We ran r2SCAN on hexagonal HfMoCN (space group P-6) and found that its theoretical density is 10.45 g/cm³, its average nearest-neighbor distance ⟨dNN⟩ is 2.087 angstrom, its unit-cell edge length a is 5.310 angstrom, its unit cell dimension c is 5.867 angstrom and its mean radius of the first coordination shell around the hafnium site is 2.234 angstrom.